Calculated properties

formula, space group, case, method, remark, result
AuZn, P213, "neutral H interstitial, 32-atom cell", r2SCAN+D4, -, electronic density of states near the Fermi level (within about 0.4 eV) 0.195 states/eV per atom
Cu3AsS4, P-43m, "Sb substituting for S, 1 in 16", r2SCAN meta-GGA, -, cell length a 5.305 angstrom; average bond length at the dopant site (4 nearest neighbors) 2.552 angstrom; change in average atomic volume 2.709 %
Eu4Zn7CuGa8, I-42m, -, PET-OMat-S (machine-learned potential), not the ground state, shear sound speed (polycrystalline) 1.852 km s⁻¹; θ_D^el 227.9 K
Cu2ZnSnS4, Pmn21, "Nb substituting for Sn, 1 in 4", DFT-LDA, doubtful: it includes the strain energy of another functional's geometry, substitution energy E_sub -0.7 eV
HfAuZn4, P6/mmm, "neutral Au monovacancy, relative to the pure elements, supercell of 36 atoms", HSE06 hybrid DFT, doubtful: it includes the strain energy of another functional's geometry, ΔE_f 1.8 eV
Si2C, P2/m, -, M11-L, -, electronic density of states near the Fermi level (within about 0.4 eV) 0.110 states/eV per atom
BeSb2, C2/c, "Pb substituting for Sb (site 4 of 5), x_Pb = 6.25%", HSE06 hybrid DFT, -, computed E_LUMO − E_HOMO 0.000 eV
CaCu2Ge, P63/mmc, -, DFT (PBEsol), without LO-TO splitting, highest Γ-point phonon frequency 241 cm⁻¹
MgY3N, R-3c, -, SevenNet-l3i5 (machine-learned potential), doubtful, B_0 75 GPa
Hf2Rh6C, Fm-3m, "neutral C monovacancy, relative to the pure elements, supercell of 36 atoms", DFT (PBEsol), -, ΔE_f 0.6 eV
barium disilicide (BaSi2), P4332, "Bi substituting for Si, 1 in every 32 substituted", MS-PBEl, "doubtful: the moment doesn't fit the electron count, so bands are partly filled on this k-mesh", cell spin magnetic moment 0.750 μB; largest local spin magnetic moment μ_spin 0.035 μB
A15 Mo3Ge, Pm-3n, "Sb substituting for Mo, 1 in 24", HSE06 hybrid DFT, -, electronic density of states near the Fermi level (within about 0.4 eV) 0.427 states/eV per atom
CuPN2, I-42d, "Pd substituting for Cu, 1 in 16", DFT-LDA, doubtful, computed max. energy gap near E_F 1.491 eV
RbKNaSb, P-3m1, -, DFT (PBEsol), -, computed direct band gap 0.388 eV
WMo2SnS8, P-6m2, "neutral S monovacancy (site 3 of 4), periodic cell with 48 atoms", HSE06+D3(BJ), -, computed max. energy gap near E_F 0.337 eV; computed E_LUMO − E_HOMO 0.337 eV
manganese tetrachloride (MnCl4), P2/c, "neutral Cl monovacancy (1-fold site), 30-atom simulation cell, Cl-rich chemical potentials", r2SCAN+rVV10, -, ΔE_f 0.8 eV
ZrRh3Zn2, P-3m1, "Nb substituting for Zr, 1 in every 6 substituted", HSE06 hybrid DFT, -, electronic density of states near the Fermi level (within about 0.4 eV) 0.276 states/eV per atom
Fe5Co3, R-3m, "Cu substituting for Fe (next to 8 Fe), 1 in every 20 substituted", r2SCAN meta-GGA, -, electronic density of states near the Fermi level (within about 0.4 eV) 0.333 states/eV per atom; spin polarisation of the electronic states near the Fermi level -16.16 %; cell spin magnetic moment 74.61 μB; largest local spin magnetic moment μ_spin 3.023 μB
FeCoPt2 (010), Cm, d_slab = 6.7 Å, DFT (PBEsol), -, surface energy σ 2.4 J/m2
LuPd2Si2, I4/mmm, "neutral Pd interstitial, 25-atom cell", vdW-DF-cx, -, electronic density of states near the Fermi level (within about 0.4 eV) 0.449 states/eV per atom
V2Pt9Ga, P4/mmm, "Ni substituting for Pt (site 1 of 4), x_Ni = 5.56%", MS1, -, electronic density of states near the Fermi level (within about 0.4 eV) 0.677 states/eV per atom; spin polarisation of the electronic states near the Fermi level 34.54 %; cell spin magnetic moment 5.733 μB; largest local spin magnetic moment μ_spin 1.384 μB
Zr4AuGe, P4/mcc, -, SCAN+rVV10, -, electronic density of states near the Fermi level (within about 0.4 eV) 0.920 states/eV per atom
Mn4FePtNi4, P4/m, -, r2SCAN meta-GGA, -, electronic density of states near the Fermi level (within about 0.2 eV) 0.362 states/eV per atom; spin polarisation of the electronic states near the Fermi level -13.47 %; shear modulus (VRH average) 76.33 GPa; E_Hill 197.8 GPa; c11 277.6 GPa; c12 103.5 GPa
BaSnO2, Pmmn, -, r2SCAN meta-GGA, -, formation enthalpy -2.1 eV per atom